r2SCAN, harmonic gives monoclinic NaSr5Zn6O12 in P2_1 a softest optical mode frequency at the Γ point (r2SCAN, negative for an unstable mode) of 36 cm-1, an ω_max(Γ) (r2SCAN, no LO-TO splitting) of 641 cm-1, a r2SCAN frequency of the softest cell-doubling mode (imaginary shown as negative) of 24 cm-1, a largest imaginary phonon frequency (r2SCAN, given as negative, 0 if none) of 0 cm-1, a maximum phonon energy ħω_max (r²SCAN) of 641 cm-1 and an average phonon frequency ⟨ω⟩ calculated with r2SCAN of 262 cm-1.

r2SCAN+rVV10, harmonic predicts that tetragonal Sr4Bi2O in I4mm has a softest optical mode frequency at the Γ point (r2SCAN, negative for an unstable mode) of 55 cm-1, an ω_max(Γ) (r2SCAN, no LO-TO splitting) of 287 cm-1, a r2SCAN frequency of the softest cell-doubling mode (imaginary shown as negative) of 28 cm-1, a largest imaginary phonon frequency (r2SCAN, given as negative, 0 if none) of 0 cm-1, a maximum phonon energy ħω_max (r²SCAN) of 384 cm-1 and an average phonon frequency ⟨ω⟩ calculated with r2SCAN of 121 cm-1.

harmonic phonons (r2SCAN, with PBEsol+U's Born charges) predicts that tetragonal Sr3AcMnFeTi2O12 in I4_1/amd has a softest optical mode frequency at the Γ point (r2SCAN, negative for an unstable mode) of -19 cm-1, an ω_max(Γ) (r2SCAN, no LO-TO splitting) of 803 cm-1, a r2SCAN frequency of the softest cell-doubling mode (imaginary shown as negative) of 54 cm-1, a largest imaginary phonon frequency (r2SCAN, given as negative, 0 if none) of -19 cm-1 and a maximum phonon energy ħω_max (r²SCAN) of 804 cm-1.

r2SCAN, harmonic predicts that CaIr2Si2 in I4/mmm has a softest optical mode frequency at the Γ point (r2SCAN, negative for an unstable mode) of 132 cm-1, an ω_max(Γ) (r2SCAN, no LO-TO splitting) of 454 cm-1, a r2SCAN frequency of the softest cell-doubling mode (imaginary shown as negative) of 71 cm-1, a largest imaginary phonon frequency (r2SCAN, given as negative, 0 if none) of 0 cm-1, a maximum phonon energy ħω_max (r²SCAN) of 454 cm-1 and an average phonon frequency ⟨ω⟩ calculated with r2SCAN of 235 cm-1.

r2SCAN, harmonic predicts that orthorhombic V2Ni2Pt in Immm has a softest optical mode frequency at the Γ point (r2SCAN, negative for an unstable mode) of 100 cm-1, an ω_max(Γ) (r2SCAN, no LO-TO splitting) of 274 cm-1, a r2SCAN frequency of the softest cell-doubling mode (imaginary shown as negative) of 45 cm-1, a largest imaginary phonon frequency (r2SCAN, given as negative, 0 if none) of 0 cm-1, a maximum phonon energy ħω_max (r²SCAN) of 293 cm-1 and an average phonon frequency ⟨ω⟩ calculated with r2SCAN of 187 cm-1.

r2SCAN, harmonic predicts that monoclinic Hf4AsN4Te in P2/m has a softest optical mode frequency at the Γ point (r2SCAN, negative for an unstable mode) of 94 cm-1, an ω_max(Γ) (r2SCAN, no LO-TO splitting) of 706 cm-1, a r2SCAN frequency of the softest cell-doubling mode (imaginary shown as negative) of 44 cm-1, a largest imaginary phonon frequency (r2SCAN, given as negative, 0 if none) of 0 cm-1, a maximum phonon energy ħω_max (r²SCAN) of 715 cm-1 and an average phonon frequency ⟨ω⟩ calculated with r2SCAN of 299 cm-1.

r2SCAN+rVV10, harmonic gives HgCdTeSe in R3m a softest optical mode frequency at the Γ point (r2SCAN, negative for an unstable mode) of 22 cm-1, an ω_max(Γ) (r2SCAN, no LO-TO splitting) of 162 cm-1, a r2SCAN frequency of the softest cell-doubling mode (imaginary shown as negative) of 9 cm-1, a largest imaginary phonon frequency (r2SCAN, given as negative, 0 if none) of 0 cm-1, a maximum phonon energy ħω_max (r²SCAN) of 175 cm-1 and an average phonon frequency ⟨ω⟩ calculated with r2SCAN of 101 cm-1.

r2SCAN, harmonic predicts that cubic BaSnO3 in Pm-3m has a softest optical mode frequency at the Γ point (r2SCAN, negative for an unstable mode) of 132 cm-1, an ω_max(Γ) (r2SCAN, no LO-TO splitting) of 615 cm-1, a r2SCAN frequency of the softest cell-doubling mode (imaginary shown as negative) of 77 cm-1, a largest imaginary phonon frequency (r2SCAN, given as negative, 0 if none) of 0 cm-1, a maximum phonon energy ħω_max (r²SCAN) of 754 cm-1 and an average phonon frequency ⟨ω⟩ calculated with r2SCAN of 291 cm-1. When it is measured, the highest zone-centre phonon is 723 cm⁻¹ (cubic perovskite, single crystal, LO3 mode, flux-grown, far-IR spectroscopy).

r2SCAN, harmonic gives Mg6Nb5O17(PO4) in Cm a softest optical mode frequency at the Γ point (r2SCAN, negative for an unstable mode) of -17 cm-1, an ω_max(Γ) (r2SCAN, no LO-TO splitting) of 1085 cm-1, a r2SCAN frequency of the softest cell-doubling mode (imaginary shown as negative) of -37 cm-1, a largest imaginary phonon frequency (r2SCAN, given as negative, 0 if none) of -37 cm-1 and a maximum phonon energy ħω_max (r²SCAN) of 1122 cm-1.

r2SCAN, harmonic predicts that triclinic TiO2 in P-1 has a softest optical mode frequency at the Γ point (r2SCAN, negative for an unstable mode) of 38 cm-1, an ω_max(Γ) (r2SCAN, no LO-TO splitting) of 838 cm-1, a r2SCAN frequency of the softest cell-doubling mode (imaginary shown as negative) of 20 cm-1, a largest imaginary phonon frequency (r2SCAN, given as negative, 0 if none) of 0 cm-1, a maximum phonon energy ħω_max (r²SCAN) of 838 cm-1 and an average phonon frequency ⟨ω⟩ calculated with r2SCAN of 392 cm-1. As measured, TiO2 (rutile, P42/mnm) has a highest zone-centre phonon of 24.78 THz, or 826.6 cm⁻¹ (B2g mode, Raman scattering).

r2SCAN+rVV10, harmonic predicts that monoclinic CuIn3Se5 in P2_1 has a softest optical mode frequency at the Γ point (r2SCAN, negative for an unstable mode) of 36 cm-1, an ω_max(Γ) (r2SCAN, no LO-TO splitting) of 243 cm-1, a r2SCAN frequency of the softest cell-doubling mode (imaginary shown as negative) of 24 cm-1, a largest imaginary phonon frequency (r2SCAN, given as negative, 0 if none) of 0 cm-1, a maximum phonon energy ħω_max (r²SCAN) of 246 cm-1 and an average phonon frequency ⟨ω⟩ calculated with r2SCAN of 134 cm-1.

r2SCAN, harmonic gives monoclinic SnAs2O7 in C2 a softest optical mode frequency at the Γ point (r2SCAN, negative for an unstable mode) of 94 cm-1, an ω_max(Γ) (r2SCAN, no LO-TO splitting) of 961 cm-1, a r2SCAN frequency of the softest cell-doubling mode (imaginary shown as negative) of 46 cm-1, a largest imaginary phonon frequency (r2SCAN, given as negative, 0 if none) of 0 cm-1, a maximum phonon energy ħω_max (r²SCAN) of 1015 cm-1 and an average phonon frequency ⟨ω⟩ calculated with r2SCAN of 419 cm-1.

r2SCAN+rVV10, harmonic predicts that rhombohedral HgMo2Te4 in R-3m has a softest optical mode frequency at the Γ point (r2SCAN, negative for an unstable mode) of 16 cm-1, an ω_max(Γ) (r2SCAN, no LO-TO splitting) of 292 cm-1, a r2SCAN frequency of the softest cell-doubling mode (imaginary shown as negative) of 9 cm-1, a largest imaginary phonon frequency (r2SCAN, given as negative, 0 if none) of 0 cm-1, a maximum phonon energy ħω_max (r²SCAN) of 292 cm-1 and an average phonon frequency ⟨ω⟩ calculated with r2SCAN of 141 cm-1.

r2SCAN+rVV10, harmonic gives orthorhombic Rb2CuTaTe2Se2 in Fdd2 a softest optical mode frequency at the Γ point (r2SCAN, negative for an unstable mode) of 12 cm-1, an ω_max(Γ) (r2SCAN, no LO-TO splitting) of 288 cm-1, a r2SCAN frequency of the softest cell-doubling mode (imaginary shown as negative) of 6 cm-1, a largest imaginary phonon frequency (r2SCAN, given as negative, 0 if none) of 0 cm-1, a maximum phonon energy ħω_max (r²SCAN) of 291 cm-1 and an average phonon frequency ⟨ω⟩ calculated with r2SCAN of 111 cm-1.

r2SCAN+rVV10, harmonic predicts that monoclinic Bi3SbSe6 in P2_1/m has a softest optical mode frequency at the Γ point (r2SCAN, negative for an unstable mode) of 15 cm-1, an ω_max(Γ) (r2SCAN, no LO-TO splitting) of 205 cm-1, a r2SCAN frequency of the softest cell-doubling mode (imaginary shown as negative) of 8 cm-1, a largest imaginary phonon frequency (r2SCAN, given as negative, 0 if none) of 0 cm-1, a maximum phonon energy ħω_max (r²SCAN) of 208 cm-1 and an average phonon frequency ⟨ω⟩ calculated with r2SCAN of 105 cm-1.

r2SCAN, harmonic predicts that Ir2Ga2Si in Pbcn has a softest optical mode frequency at the Γ point (r2SCAN, negative for an unstable mode) of 47 cm-1, an ω_max(Γ) (r2SCAN, no LO-TO splitting) of 464 cm-1, a r2SCAN frequency of the softest cell-doubling mode (imaginary shown as negative) of 35 cm-1, a largest imaginary phonon frequency (r2SCAN, given as negative, 0 if none) of 0 cm-1, a maximum phonon energy ħω_max (r²SCAN) of 464 cm-1 and an average phonon frequency ⟨ω⟩ calculated with r2SCAN of 188 cm-1.

r2SCAN, harmonic gives cubic Mg2Pt6B in Fm-3m a softest optical mode frequency at the Γ point (r2SCAN, negative for an unstable mode) of 61 cm-1, an ω_max(Γ) (r2SCAN, no LO-TO splitting) of 619 cm-1, a r2SCAN frequency of the softest cell-doubling mode (imaginary shown as negative) of 60 cm-1, a largest imaginary phonon frequency (r2SCAN, given as negative, 0 if none) of 0 cm-1, a maximum phonon energy ħω_max (r²SCAN) of 631 cm-1 and an average phonon frequency ⟨ω⟩ calculated with r2SCAN of 195 cm-1.

r2SCAN, harmonic gives cubic perovskite TlMgF3 a softest optical mode frequency at the Γ point (r2SCAN, negative for an unstable mode) of 99 cm-1, an ω_max(Γ) (r2SCAN, no LO-TO splitting) of 389 cm-1, a r2SCAN frequency of the softest cell-doubling mode (imaginary shown as negative) of 52 cm-1, a largest imaginary phonon frequency (r2SCAN, given as negative, 0 if none) of 0 cm-1, a maximum phonon energy ħω_max (r²SCAN) of 471 cm-1 and an average phonon frequency ⟨ω⟩ calculated with r2SCAN of 224 cm-1.

r2SCAN, harmonic gives RhTc2O6 in P-31m a softest optical mode frequency at the Γ point (r2SCAN, negative for an unstable mode) of 139 cm-1, an ω_max(Γ) (r2SCAN, no LO-TO splitting) of 746 cm-1, a r2SCAN frequency of the softest cell-doubling mode (imaginary shown as negative) of 106 cm-1, a largest imaginary phonon frequency (r2SCAN, given as negative, 0 if none) of 0 cm-1, a maximum phonon energy ħω_max (r²SCAN) of 765 cm-1 and an average phonon frequency ⟨ω⟩ calculated with r2SCAN of 421 cm-1.

r2SCAN, harmonic gives hexagonal Pt in P6_3/mmc a softest optical mode frequency at the Γ point (r2SCAN, negative for an unstable mode) of 18 cm-1, an ω_max(Γ) (r2SCAN, no LO-TO splitting) of 185 cm-1, a r2SCAN frequency of the softest cell-doubling mode (imaginary shown as negative) of 13 cm-1, a largest imaginary phonon frequency (r2SCAN, given as negative, 0 if none) of 0 cm-1, a maximum phonon energy ħω_max (r²SCAN) of 191 cm-1 and an average phonon frequency ⟨ω⟩ calculated with r2SCAN of 113 cm-1.

r2SCAN, harmonic gives tetragonal KHf2N3 in I4/mmm a softest optical mode frequency at the Γ point (r2SCAN, negative for an unstable mode) of 147 cm-1, an ω_max(Γ) (r2SCAN, no LO-TO splitting) of 816 cm-1, a r2SCAN frequency of the softest cell-doubling mode (imaginary shown as negative) of 64 cm-1, a largest imaginary phonon frequency (r2SCAN, given as negative, 0 if none) of 0 cm-1, a maximum phonon energy ħω_max (r²SCAN) of 957 cm-1 and an average phonon frequency ⟨ω⟩ calculated with r2SCAN of 329 cm-1.

r2SCAN+rVV10, harmonic predicts that tetragonal HfTe in P4/nmm has a softest optical mode frequency at the Γ point (r2SCAN, negative for an unstable mode) of 66 cm-1, an ω_max(Γ) (r2SCAN, no LO-TO splitting) of 154 cm-1, a r2SCAN frequency of the softest cell-doubling mode (imaginary shown as negative) of 28 cm-1, a largest imaginary phonon frequency (r2SCAN, given as negative, 0 if none) of 0 cm-1, a maximum phonon energy ħω_max (r²SCAN) of 176 cm-1 and an average phonon frequency ⟨ω⟩ calculated with r2SCAN of 118 cm-1.

r2SCAN, harmonic predicts that monoclinic Y2HfS5 in C2/m has a softest optical mode frequency at the Γ point (r2SCAN, negative for an unstable mode) of 68 cm-1, an ω_max(Γ) (r2SCAN, no LO-TO splitting) of 356 cm-1, a r2SCAN frequency of the softest cell-doubling mode (imaginary shown as negative) of 22 cm-1, a largest imaginary phonon frequency (r2SCAN, given as negative, 0 if none) of 0 cm-1, a maximum phonon energy ħω_max (r²SCAN) of 368 cm-1 and an average phonon frequency ⟨ω⟩ calculated with r2SCAN of 200 cm-1.

harmonic phonons (r2SCAN, with PBEsol+U's Born charges) predicts that triclinic La4CuAl3O12 in P-1 has a softest optical mode frequency at the Γ point (r2SCAN, negative for an unstable mode) of 39 cm-1, an ω_max(Γ) (r2SCAN, no LO-TO splitting) of 740 cm-1, a r2SCAN frequency of the softest cell-doubling mode (imaginary shown as negative) of 68 cm-1, a largest imaginary phonon frequency (r2SCAN, given as negative, 0 if none) of 0 cm-1, a maximum phonon energy ħω_max (r²SCAN) of 740 cm-1 and an average phonon frequency ⟨ω⟩ calculated with r2SCAN of 352 cm-1.

r2SCAN, harmonic gives CaMgAlPN4 in P31 a softest optical mode frequency at the Γ point (r2SCAN, negative for an unstable mode) of 117 cm-1, an ω_max(Γ) (r2SCAN, no LO-TO splitting) of 1016 cm-1, a r2SCAN frequency of the softest cell-doubling mode (imaginary shown as negative) of 68 cm-1, a largest imaginary phonon frequency (r2SCAN, given as negative, 0 if none) of 0 cm-1, a maximum phonon energy ħω_max (r²SCAN) of 1038 cm-1 and an average phonon frequency ⟨ω⟩ calculated with r2SCAN of 491 cm-1.

r2SCAN+rVV10, harmonic gives Sc2Te2Se in R-3m a softest optical mode frequency at the Γ point (r2SCAN, negative for an unstable mode) of 55 cm-1, an ω_max(Γ) (r2SCAN, no LO-TO splitting) of 271 cm-1, a r2SCAN frequency of the softest cell-doubling mode (imaginary shown as negative) of 19 cm-1, a largest imaginary phonon frequency (r2SCAN, given as negative, 0 if none) of 0 cm-1, a maximum phonon energy ħω_max (r²SCAN) of 273 cm-1 and an average phonon frequency ⟨ω⟩ calculated with r2SCAN of 143 cm-1.

r2SCAN, harmonic gives monoclinic CaO2 in C2/c a softest optical mode frequency at the Γ point (r2SCAN, negative for an unstable mode) of 159 cm-1, an ω_max(Γ) (r2SCAN, no LO-TO splitting) of 892 cm-1, a r2SCAN frequency of the softest cell-doubling mode (imaginary shown as negative) of 96 cm-1, a largest imaginary phonon frequency (r2SCAN, given as negative, 0 if none) of 0 cm-1, a maximum phonon energy ħω_max (r²SCAN) of 892 cm-1 and an average phonon frequency ⟨ω⟩ calculated with r2SCAN of 335 cm-1.

harmonic phonons (r2SCAN, with PBEsol+U's Born charges) gives monoclinic RbCu9HgMnSb4S13 in C2 a softest optical mode frequency at the Γ point (r2SCAN, negative for an unstable mode) of -22 cm-1, an ω_max(Γ) (r2SCAN, no LO-TO splitting) of 362 cm-1, a r2SCAN frequency of the softest cell-doubling mode (imaginary shown as negative) of -19 cm-1, a largest imaginary phonon frequency (r2SCAN, given as negative, 0 if none) of -22 cm-1 and a maximum phonon energy ħω_max (r²SCAN) of 366 cm-1.

r2SCAN, harmonic predicts that orthorhombic NaBeN in Cmce has a softest optical mode frequency at the Γ point (r2SCAN, negative for an unstable mode) of 92 cm-1, an ω_max(Γ) (r2SCAN, no LO-TO splitting) of 1002 cm-1, a r2SCAN frequency of the softest cell-doubling mode (imaginary shown as negative) of 70 cm-1, a largest imaginary phonon frequency (r2SCAN, given as negative, 0 if none) of 0 cm-1, a maximum phonon energy ħω_max (r²SCAN) of 1068 cm-1 and an average phonon frequency ⟨ω⟩ calculated with r2SCAN of 461 cm-1.

r2SCAN, harmonic predicts that monoclinic Ca4SnS5 in C2/m has a softest optical mode frequency at the Γ point (r2SCAN, negative for an unstable mode) of 54 cm-1, an ω_max(Γ) (r2SCAN, no LO-TO splitting) of 274 cm-1, a r2SCAN frequency of the softest cell-doubling mode (imaginary shown as negative) of 34 cm-1, a largest imaginary phonon frequency (r2SCAN, given as negative, 0 if none) of 0 cm-1, a maximum phonon energy ħω_max (r²SCAN) of 331 cm-1 and an average phonon frequency ⟨ω⟩ calculated with r2SCAN of 181 cm-1.

r2SCAN, harmonic gives triclinic Nb11VB23H in P1 (element: H) a softest optical mode frequency at the Γ point (r2SCAN, negative for an unstable mode) of 129 cm-1, an ω_max(Γ) (r2SCAN, no LO-TO splitting) of 1460 cm-1, a r2SCAN frequency of the softest cell-doubling mode (imaginary shown as negative) of 70 cm-1, a largest imaginary phonon frequency (r2SCAN, given as negative, 0 if none) of 0 cm-1, a maximum phonon energy ħω_max (r²SCAN) of 1461 cm-1 and an average phonon frequency ⟨ω⟩ calculated with r2SCAN of 495 cm-1.

r2SCAN, harmonic gives monoclinic SrNb2O6 a softest optical mode frequency at the Γ point (r2SCAN, negative for an unstable mode) of 81 cm-1, an ω_max(Γ) (r2SCAN, no LO-TO splitting) of 889 cm-1, a r2SCAN frequency of the softest cell-doubling mode (imaginary shown as negative) of 50 cm-1, a largest imaginary phonon frequency (r2SCAN, given as negative, 0 if none) of 0 cm-1, a maximum phonon energy ħω_max (r²SCAN) of 889 cm-1 and an average phonon frequency ⟨ω⟩ calculated with r2SCAN of 358 cm-1.